Calculated properties

non-crystalline Ta2O5 with 4.7 surface OH groups per square nanometer, reaction MoCl5 → MoCl4* + Cl* at a full inhibitor layer of acetic acid (bound by AcOH + OH* → C2H3O2* + H2O; 3.9 per nm²), less one molecule per cell,, in-plane cell area 1.27 nm² | optB88-vdW//r2SCAN+rVV10 (remark: not checked against measurements; in the adsorbed product the ligand only bridges to the surface; one patch of a glass that a learned potential made; the slab has a lower form) | ΔEr for forming the adsorbed products from the non-interacting reactants -1.11 eV
the reactant complex of the gas-phase reaction C6H5NH2 + Si(NH2)(OSiH3)3 → NH3 + Si(OSiH3)3(NHC6H5), singlet; second reactant: a molecular model of an amino group on oxide; surface modeled: silicon oxynitride | ωB97X-D3(BJ) | Si–N distance (bond formed in the reaction) 3.35 angstrom | Mayer bond order for the silicon–nitrogen bond established in the course of the reaction 0.02